crystal, space group, system, theory, remark, result
gaseous SeF5⁺, -, "singlet, cation of: selenium pentafluoride", ωB97X-D3(BJ), -, smallest selenium–fluorine internuclear separation (central atom to ligand) 1.642 Å; longest Se–F distance from the central atom to a ligand 1.662 Å; min ∠F-Se-F 90 deg; largest F–Se–F bond angle 180 deg
monoclinic hafnia, P21/c, "Mg dopant on a Hf site (Mg(Hf)), total magnetic moment 1 μB for q = -1 and 0 μB for q = -2", HSE06, "one charge is never the lowest (negative U); the host also self-traps holes; from an extrapolated curve; such barriers missed their lab check, and real ones can be far lower", "classical hole-capture energy barrier from the crossing of the configuration-coordinate curves, initial charge -2 0.00 eV; hole capture barrier from Marcus theory (initial charge state -2) 0.01 eV"
the gas-phase reaction HfCpCl3 + Si(CH3)(OSiH3)3 → Hf(CH3)CpCl2 + SiCl(OSiH3)3, -, second reactant: a molecular model of a methyl; surface modeled: a low-k organosilicate, ωB97M-V//ωB97X-D3(BJ), "not checked against measurements; another of the model's groups binds in the highest saddle, which may lie too low", H(TS) − H(separated reactants) at 298 K on the singlet (S = 0) surface 145.3 kJ/mol
"Al,F-codoped monoclinic HfO2 (P21/c) with Al on 3.12% of cation sites and F on 1.56% of anion sites", -, "0 GPa, Hf31AlO63F quasirandom supercell, single configuration", HSE06, not checked against measurements, direction-averaged optical permittivity 4.21
bare TiN(100) surface versus an amorphous SiO2 surface with 4.1 OH per nm², -, "initial uptake of tricarbonyl(1,3-cyclohexadiene)ruthenium after the inhibitor pyridine (100 Pa; a layer with a one-molecule gap in each cell wherever it stays), p_precursor = 10 Pa", transition-state theory on rev-vdW-DF2//r2SCAN+rVV10 (no better than guessing on published processes), "this method missed its lab check on sticking probabilities; first steps on ideal surfaces, not a film's selectivity; one patch of a glass that a learned potential made; the limits are for a further step that takes 1 s or no time; the slab has a lower form; this approach missed its lab check on selectivity; uptake on SiO2 may be too low; uptake on TiN(100) may be too low", lower bound on log₁₀(r_TiN(100)/r_SiO2) at 150 °C -18.4; lower bound on log₁₀(r_TiN(100)/r_SiO2) at 250 °C -17.4; lower bound on log₁₀(r_TiN(100)/r_SiO2) at 350 °C -16.8; upper bound of the log10 uptake-rate ratio of TiN(100) to SiO2 at 150 °C -9.0; upper bound of the log10 uptake-rate ratio of TiN(100) to SiO2 at 250 °C -5.2; upper bound of the log10 uptake-rate ratio of TiN(100) to SiO2 at 350 °C -4.8
amorphous phase of In-Ga-Zn-O with 2:3:1 cation stoichiometry, -, "Ga atom (bonded to 5 O; 3.30 Å from the defect) at interstitial H (charge -1; as a hydroxyl; nearest metals Zn at 2.5 Å, Ga at 2.6 Å, In at 2.8 Å, In at 2.9 Å and In at 3.0 Å)", HSE06 on r2SCAN geometries, "such values missed their lab check; a learned potential made the glass; metals trap two of the electrons, and in HSE06 such forms are almost never as stable as charge +1; includes a lasting rearrangement of the glass", ⁷¹Ga quadrupole coupling C_Q (eQV_zz/h) 17.7 MHz
an isolated pair of neutral Ga and Ba atoms, -, "lowest electronic state found, spin-unrestricted", scalar-relativistic r2SCAN, -, N↑ − N↓ at 0.7 Å separation 3; N↑ − N↓ at 0.8 Å separation 3; N↑ − N↓ at 0.9 Å separation 1; N↑ − N↓ at 1 Å separation 1; N↑ − N↓ at 1.1 Å separation 1; N↑ − N↓ at 1.2 Å separation 1
bare Ru(0001) surface, -, "reaction HfCp(NMe2)3 → Hf(C5H5)(NMe2)2* + NMe2* (HfCp(NMe2)3 = (cyclopentadienyl)tris(dimethylamido)hafnium) at a full inhibitor layer of trimethylamine (bound by NMe3 → C3H8N* + ½ H2; 3.2 per nm²), less one molecule per cell,, surface cell area 1.57 nm²", optB88-vdW//r2SCAN+rVV10, "not checked against measurements; the inhibitors move aside, over an unknown barrier", reaction energy from the separated reactants to the adsorbed products 1.20 eV
β-ZrF4(-111), -, "reaction Zr* + 4 F* + 3 CH4(g) → Zr vacancy + ZrF(CH3)3(g) + 3 HF(g) at a top Zr atom (originally bonded to 6 F), 1.80 nm² cell", r2SCAN+rVV10, this method missed its lab check on which materials etch, total reaction energy per atom removed 10.18 eV
gaseous V(SH)2, -, name: bis(sulfanyl)vanadium, ωB97M-V//ωB97X-D3(BJ), -, V-centred 3d character of the orbital holding the additional electron in the structurally relaxed anion 76 %; V-centred 4s character of the orbital holding the additional electron in the structurally relaxed anion 23 %; excess-electron orbital RMS radius (optimised anion) 1.5 Å
"rearranged form of amorphous InGaZnO4 with OH, after adsorbing 1.7 HF per nm²", -, "removal of one surface atom as H2O(g), 1.16 nm² cell", rev-vdW-DF2//r2SCAN+rVV10, "not checked against measurements; a rebuilt layer, which a real surface needn't reach; an upper bound; one patch of a glass that a learned potential made", "energy required for removal at the least strongly held site found, any ligands being taken from the surface 1.91 eV"
gaseous AlF3(thf)⁺, -, "doublet, in loosely held pieces, cation of: trifluoro(tetrahydrofuran)aluminium", ωB97X-D3(BJ), -, net atomic charge of aluminum in the Hirshfeld scheme 0.88 e; minimum Hirshfeld charge on a single F atom -0.28 e; most positive F net atomic charge by Hirshfeld partitioning -0.26 e; spin population (Hirshfeld) of the aluminum atom 0.00; Hirshfeld spin population per F atom 0.00
bare W(100), -, "one impact of a neutral 15 eV He atom, incident along the normal, on a line that passes 0.77 Å from W at the top and 1.23 Å from W 1.5 Å below the top, slab at 0 K", r2SCAN molecular dynamics, "one trajectory, not a mean", kinetic energy of the remaining atoms at the end of the simulation (99 fs) 0.25 eV; final potential energy gain after 99 fs 0.55 eV; energy lost to the surrounding solid (modeled as damping) by the end of the simulation at 99 fs 0.01 eV
ZrSiO4, I41/amd, Ge on Si's site, r2SCAN, -, QTAIM charge of the Ge atom with the defect in the 0 charge state 2.49 e
NaCl-type MgO–BeO superlattice with (110) orientation, -, "period of 1 + 1 cation layers, stress-free P21 structure, a ≤ b in pseudocubic notation", PBEsol on r2SCAN+rVV10 geometries, this method missed its lab check; the rock-salt cell is probably only metastable, ion-clamped dielectric constant in the a direction 3.07; clamped-ion permittivity along the b axis 3.01; high-frequency relative permittivity parallel to the c axis 3.10
clean C54 TiSi2(001) surface, -, "Cl atom (bonded to Ta) of intact adsorbed TaCl5, coverage 0.64 × 10¹⁴ cm⁻²", r2SCAN ΔSCF on r2SCAN+rVV10 geometries, "not checked against measurements; the thin slab distorts; the surface is metastable, as it has a lower form; at best metastable, as a reacted form is lower; a charge-transfer final state, so the main line may lie higher", "ΔE_B(Cl 2p3/2) vs. TaCl5(g) (Cl bound to Ta, 2.27 Å from its heavy neighbor) after adding the work function Φ of the adsorbate-free surface -5.12 eV; final-state (screening) part of the Cl 2p3/2 shift (relative to Cl bonded to Ta in gaseous TaCl5, 2.27 Å from its heavy neighbour, after adding the adsorbate-free surface's work function) -1.79 eV"
electron-attachment-induced cleavage of vapor-phase InHF2 into neutral InF2 and the atomic hydrogen anion, -, -, CCSD(T)//ωB97X-D3(BJ), not checked against measurements, thermodynamic threshold energy at 0 K 2.23 eV
hydroxylated m-ZrO2(-111) with 4.5 bridging OH/nm², -, "tricarbonyl(trimethylenemethane)ruthenium adsorbed on a full inhibitor layer of (dimethylamino)trimethylsilane (bound by SiMe3(NMe2) + H* → SiC3H9* + C2H7N; 3.0 per nm²), less one molecule per cell,, 1.33 nm² supercell, gas pressure 10 Pa", transition-state theory on HSE06-D3(BJ)//r2SCAN+rVV10, not checked against measurements; with estimated vibrations, "log10 θ_eq of the intact molecule at 250 °C, neglecting reactions -5.1"
one lithium atom on free-standing monolayer 1H-TaS2 with one tantalum vacancy, -, -, r2SCAN+rVV10 on rev-vdW-DF2 geometries, "not checked against measurements; a trap on the path costs more to leave; noisy, as this method makes the sheet falsely magnetic", penetration barrier through the sheet from the landing site 0.30 eV
wurtzite zinc oxide, -, "In–vacancy complex (In(Zn)–V(Zn)), charge +1, spin 1, about Cs symmetry, nucleus: Zn with 4 O at 1.94 to 2.00 Å, 2.0 Å from the atom with the most spin, mean of 2 alike, the lower in isotropic coupling's size of 2 such", HSE06, the isotropic part lacks core polarization, isotropic part of the zinc-67 hyperfine coupling -9.34 MHz; axial component (A∥ − A_iso)/2 of the ⁶⁷Zn hyperfine tensor -0.87 MHz
gaseous HfMeCl, -, name: chloro(methyl)hafnium, CCSD(T)//ωB97X-D3(BJ), not checked against measurements; spin-contaminated, VIE 7.34 eV; adiabatic ionization energy 7.03 eV; E(neutral) − E(anion) with both at the neutral equilibrium geometry 0.75 eV; adiabatic electron affinity (EA_a) 0.89 eV
"Ir(111), with a quarter layer of O in fcc hollows (2×2), after adsorbing 3.9 Cl per nm²", -, 1.02 nm² supercell, r2SCAN+rVV10, -, "Q_Bader (mean) of added Cl bound to 1 Ir -0.36 e; d(Cl-Ir), mean for added Cl bonded to 1 Ir 2.287 Å"
"H atom transfer from adsorbed CH3CHCH to the Si-terminated NbSi2(10-12) surface, leaving CH3CCH*", -, -, optB88-vdW//rev-vdW-DF2, the same calculation in rev-vdW-DF2 missed its lab check, activation energy from the adsorbed reactant 0.78 eV
In–Sb bond oxidation in InCl2(H2O)-SbH2 (InSb cluster model) by aqueous Br2, -, "+3 explicit H2O, 1 M etchant, 1-step oxidation", r2SCAN-D4/SMD//B3LYP-D4, this method missed its lab check; includes the metal's uptake of water; the metal may hold too few waters, "G(reactant complex) − G(separated reactants) at 25 °C -5.4 kJ/mol; product-complex free energy at 25 °C, referenced to the free reactants -217.5 kJ/mol"
alpha-Si3N4, P31c, "interstitial Al, with the pure elements as reservoirs", HSE06, a lower state may be missing; not checked against measurements, "formation energy (charge +3, Fermi level at VBM) -3.31 eV; formation energy (charge +2, Fermi level at VBM) -1.44 eV; formation energy (charge -2, Fermi level at VBM) 12.96 eV; formation energy (charge -3, Fermi level at VBM) 17.82 eV"
polar o-HfO2 co-doped with cation-site Nb (12.5%) and anion-site N (6.25%), -, "cell relaxed to zero stress, single Hf28Nb4O60N4 SQS, all units switched together via the tetragonal structure", HSE06 on r2SCAN+rVV10 geometries, not checked against measurements; the tetragonal structure is distorted, switching barrier E_b 68.0 meV per formula unit
amorphous SiO2 with 4.1 OH/nm², -, "reaction O-H* + MoCl5 → O-MoCl4* + HCl at a full inhibitor layer of phenylphosphonic acid (bound by PhPO3H2 + OH* → PC6H6O3* + H2O; 3.4 per nm²), 1.45 nm² supercell, gas pressure 10 Pa", transition-state theory on rev-vdW-DF2//r2SCAN+rVV10, "not checked against measurements; from a constrained structure, not a true saddle; one patch of a glass that a learned potential made; the final products' energy is unknown; the slab has a lower form; with estimated vibrations", "log10(r_net / s⁻¹) per site at 250 °C, competing reactions neglected -38.7; log10(r_net / s⁻¹) per site at 400 °C, competing reactions neglected -30.2; log10(r_net / s⁻¹) per site at 550 °C, competing reactions neglected -24.8"
polar orthorhombic (Pca21) ZrO2 with Y on 12.5% of the cation sites and compensating vacancies on 3.12% of the O sites, -, "coherently strained (111) film, 0% biaxial, disorder represented by one Zr28Y4O62 quasirandom cell, single ferroelectric domain, 1-axis long, 3-axis parallel to the fluorite-referenced polarization", r2SCAN+rVV10, not checked against measurements; a more distorted form of the stress-free polar phase is lower, "effective piezoelectric coefficient d33,f of a clamped film along the film normal -0.49 pm/V"
H⁺ fragment ion production via e⁻ + InHCl2 → InCl2 + H⁺ + 2e⁻ in the gas phase, -, -, PBE0-D3(BJ)//ωB97X-D3(BJ), not checked against measurements, thermodynamic threshold energy at 0 K 16.35 eV
amorphous-phase Ga2O3, -, "O atom (bonded to 3 Ga; to 4 Ga without the defect; 2.13 Å from the defect) at an O vacancy holding one H (charge +1; as H on metal; the missing O was bonded to 3 Ga; nearest metals Ga at 1.9 Å, Ga at 2.2 Å, Ga at 2.3 Å, Ga at 3.3 Å and Ga at 3.7 Å)", LAK on r2SCAN geometries, such values missed their lab check; a learned potential made the glass, oxygen-17 quadrupolar coupling C_Q 5.46 MHz
polar orthorhombic (Pca21) Hf0.5Zr0.5O2 with Sr on 6.25% of the cation sites and compensating vacancies on 3.12% of the O sites, -, "coherently strained (001) film, 0% biaxial, disorder represented by one Hf15Zr15Sr2O62 quasirandom cell, single ferroelectric domain, 1-axis long, 3-axis parallel to the fluorite-referenced polarization", r2SCAN, not checked against measurements, stiffness tensor element c11 337 GPa; stiffness tensor element c22 348 GPa; stiffness tensor element c33 356 GPa; stiffness tensor element c23 115 GPa; stiffness tensor element c13 105 GPa; stiffness tensor element c12 130 GPa
amorphous In-Ga oxide (In:Ga = 3:1), -, "Ga atom (bonded to 5 O; 2.79 Å from the defect) at interstitial H (charge -1; as a hydroxyl; nearest metals In at 2.6 Å, In at 2.6 Å, In at 2.7 Å, Ga at 2.8 Å and Ga at 2.9 Å)", r2SCAN, "such values missed their lab check; a learned potential made the glass; it may ionize in a larger cell; metals trap two of the electrons, and in HSE06 such forms are almost never as stable as charge +1", ⁷¹Ga quadrupole coupling C_Q (eQV_zz/h) 10.7 MHz; electric field gradient asymmetry parameter 0.87